DFT results

According to DFT (PBEsol), Zn substituting for Tl in Tl2Fe3S4 (Ibam) (12.5% Zn) has a N(E) within ~0.4 eV of EF of 0.719 states/eV per atom.